Calculated properties

LDA gives a neutral S-on-Te antisite in Zn3S2Te (space group Imm2) (30-atom cell, from the pure elements) (remark: doubtful: it includes the strain energy of another functional's geometry) a ΔE$_f$ of -0.53 eV.
HSE06 gives the neutral V$_\text{Pd}$ defect in Pd$_3$Hf (space group Pm-3m, cubic) (32-atom cell, Hf-rich) (remark: doubtful: it includes the strain energy of another functional's geometry) a ΔE$_f$ of 1.33 eV.